DFT results

Compound	Symmetry	Functional	Least direct gap by evGW0 [eV]
YScS3	Cmcm	evGW0 from r2SCAN	2.40
antifluorite sodium oxide	-	evGW0 from r2SCAN	4.92